Simulation summary

Q: What does HSE06-D3(BJ)//r2SCAN+rVV10 give for the reaction Ru(dmbd)(CO)3 → Ru(dmbd)(CO)2* + CO (Ru(dmbd)(CO)3 = tricarbonyl(2,3-dimethylbutadiene)ruthenium) on rutile SnO<sub>2</sub>(110) terminated by 4.7 terminal and 4.7 bridging OH groups per nm² (1.29 nm² surface unit cell) (remark: not checked against measurements; sensitive to the slab's thickness)?
A: The reaction energy (from the separated reactants to the adsorbed products) is 0.55 eV, the reaction energy (from the separated reactants to the separated products) is 0.63 eV and the desorption energy of the gaseous product is 0.08 eV.

Task: estimate the rev-vdW-DF2//r2SCAN+rVV10 result for the reaction Co(CO)3(NO) → Co(CO)3* + NO* at a full inhibitor layer of butanethiol (bound by BuSH → C4H9S* + ½ H2; 6.1 per nm²), less one molecule per cell, on clean copper (111) surface (1.48 nm² surface unit cell) (remark: not checked against measurements).
Answer: reaction energy (from the separated reactants to the adsorbed products) 1.34 eV

Task: estimate the r2SCAN+rVV10 result for the reaction Zr(NMe2)4 → C8H23N4Zr* + H* (by C-H scission; Zr(NMe2)4 = tetrakis(dimethylamido)zirconium) at a full inhibitor layer of aniline (bound by aniline → C6H6N* + ½ H2; 2.7 per nm²) on clean tungsten (110) surface (1.48 nm² surface unit cell) (remark: not checked against measurements; a product has no bond to the surface, and might desorb).
Answer: reaction energy (from the separated reactants to the adsorbed products) -0.36 eV

Q: What does HSE06-D3(BJ)//r2SCAN+rVV10 give for the reaction Cl* + Hf(MeCp)2Me(OMe) → Me* + Hf(MeCp)2Cl(OMe) (Hf(MeCp)2Me(OMe) = methoxo(methyl)bis(methylcyclopentadienyl)hafnium) on α-cristobalite SiO2(101) with 4.9 Cl per nm² (1.63 nm² cell) (remark: not checked against measurements)?
A: The reaction energy (from the separated reactants to the adsorbed products) is -1.94 eV, the reaction energy (from the separated reactants to the separated products) is -1.28 eV and the desorption energy of the gaseous product is 0.65 eV.

Task: estimate the RPBE//r2SCAN+rVV10 result for the reaction C4H11O3Si* + H2O → Si(nBu)(OH)3 + OH* at a full inhibitor layer of butyltrihydroxysilane (bound by Si(nBu)(OH)3 → SiC4H11O3* + ½ H2; 5.1 per nm²) on clean ruthenium (0001) surface (1.57 nm² surface unit cell) (remark: r2SCAN+rVV10 missed its lab check on layers' densities and losses).
Answer: reaction energy (from the separated reactants to the separated products) -1.94 eV

Q: What does rev-vdW-DF2//r2SCAN+rVV10 give for the reaction [C6H6N]H* + Ru(EtCp)2 → [C6H6N]Ru(EtCp)* + EtCpH (Ru(EtCp)2 = bis(ethylcyclopentadienyl)ruthenium) at a full inhibitor layer of aniline (bound by aniline → aniline*; 3.3 per nm²), less one molecule per cell, on non-crystalline HfO<sub>2</sub> with an areal fluorine density of 6.7 atoms nm⁻² (1.19 nm² surface unit cell) (remark: not checked against measurements; one patch of a glass that a learned potential made; other bonds change too; the slab has a lower form)?
A: The reaction energy (from the separated reactants to the adsorbed products) is 1.20 eV and the reaction energy (from the separated reactants to the separated products) is 2.05 eV.

Task: estimate the HSE06-D3(BJ)//r2SCAN+rVV10 result for the reaction O-H* + MoOCl4 → O-MoOCl3* + HCl on Si<sub>0.5</sub>Ge<sub>0.5</sub>(100):OH,H with OH on Si and H on Ge in each dimer, alternating sides along the row (1.22 nm² surface unit cell) (remark: not checked against measurements; its electronic state is in doubt; one random arrangement of the alloy).
Answer: reaction energy (from the separated reactants to the adsorbed products) -1.16 eV, reaction energy (from the separated reactants to the separated products) -0.92 eV and desorption energy of the gaseous product 0.24 eV

Q: What does rev-vdW-DF2//r2SCAN+rVV10 give for the reaction O-H* + MoO2Cl2 → O-MoO2Cl* + HCl at a full inhibitor layer of butylsilane (bound by SiH3(nBu) + H* → SiC4H11* + H2; 2.7 per nm²), less one molecule per cell, on OH-terminated amorphous Al<sub>2</sub>O<sub>3</sub> (7.2 OH nm⁻²) (1.11 nm² surface unit cell) (remark: not checked against measurements; one patch of a glass that a learned potential made; the slab has a lower form)?
A: The reaction energy (from the separated reactants to the adsorbed products) is -0.39 eV.